First-principles data

When YB6 (Pm-3m) is calculated with DFT-PBEsol, the volume is 9.7 Å³ per atom.